Simulation summary

- hexagonal wurtzite Ga₀.₆₇Sc₀.₃₃N(0001) slab between the N-terminated (111) surfaces of two TiN electrodes shorted together, abrupt single-domain model, film of 8 cation layers, zigzag-chain ordering of the minority cation, NaCl-type TiN coherently strained to the film, at the interface where P points from the film into the electrode: r2SCAN+rVV10 (remark: not checked against measurements) number of contacts from film Ga to electrode N, normalized by interface area 3.5 per nm², minimum distance between Ga in the film and N in the electrode 2.01 Å, mean contact distance d(Ga_film–N_electrode) 2.01 Å, number of contacts from film Sc to electrode N, normalized by interface area 10.6 per nm², minimum distance between Sc in the film and N in the electrode 2.35 Å, mean contact distance d(Sc_film–N_electrode) 2.36 Å